[HSE06@PBE] tetragonal AlTlF4 in I4/mcm, no. 140: calculated band-gap energy = 5.34 eV
[PET-OMat-S (machine-learned potential)] orthorhombic Sn3Si5 in Pmm2, no. 25: formation energy from the elements = 0.15 eV per atom